Calculated properties

Calculations on a neutral H interstitial in Ti3Hf2C2N3 in R-3m (40-atom cell) with r2SCAN+SOC yield an electronic density of states near the Fermi level (within about 0.4 eV) of 0.312 states/eV per atom.
Calculations on the (110) surface of ScTiCo2 in Fm-3m (4.3 Å film) with LDA yield an electronic density of states near the Fermi level (within about 0.2 eV) of 0.973 states/eV per atom and a highest spin magnetic moment among all atomic sites of 0.000 μ_B.
With HSE06, we obtain for monoclinic ordered Mg$_{0.25}$Hg$_{0.25}$Zn$_{0.5}$Se$_{0.75}$S$_{0.25}$ in Cm a Θ$_D$ (elastic) of 233.4 K.
With r²SCAN, we obtain for orthorhombic Nb$_3$V$_5$(010) surface in Cmmm (11.1 Å thick layer) a workfunction of 4.77 eV.
With r²SCAN, we obtain for neutral $\mathrm{V_{Si}}$ (site 3 of 3) in tetragonal La$_2$TiIr$_3$Si$_4$ in P$\bar{4}$m2 (30-atom host supercell) an electronic density of states near the Fermi level (within about 0.4 eV) of 0.658 states/eV per atom.
Calculations on Ta3Nb2V2N7 in P3m1 with N12 (remark: doubtful: it includes the strain energy of another functional's geometry) yield a formation energy of -1.06 eV atom⁻¹.
Calculations on monoclinic TaMo$_3$ in C2/m with r²SCAN yield an a of 18.32 Å, a lattice constant b of 4.493 Å, a lattice parameter c of 3.187 Å, a D$_{calc}$ of 12.06 g/cm^3, a mean nearest-neighbour distance of 2.736 Å and a conventional-cell β of 99.99 °.
Calculations on trigonal Sc$_3$Ir$_2$Co in P$\bar{3}$m1 with SOGGA yield a magnetization M of 0.00 Bohr magnetons per atom.
Calculations on monoclinic Hf$_2$ZrS$_4$Se$_2$ in C2 with r2SCAN+D3(BJ) (remark: doubtful) yield an average electron effective mass of 0.60 m_e.
Calculations on a (010) slab of BeZnTe$_2$ (thickness ≈ 8 Å, indexed as {11-20} in the underlying hexagonal cell, S substituted for the outermost Te) with rev-vdW-DF2 yield an electron affinity χ of 3.38 eV.
Calculations on a neutral Ca-on-Fe antisite in double perovskite Ca2FeOsO6 in P21/c (40-atom cell, from the pure elements) with r2SCAN+rVV10 yield a ΔE$_f$ of -2.26 eV.
Calculations on neutral $\mathrm{Si_{i}}$ in rhombohedral Sc$_8$Si$_3$Te$_4$Se in R$\bar{3}$m (32-site supercell, all Δμ = 0 relative to the elemental phases) with SevenNet-l3i5 (machine-learned potential) yield a ΔE$_f$ of 1.28 eV.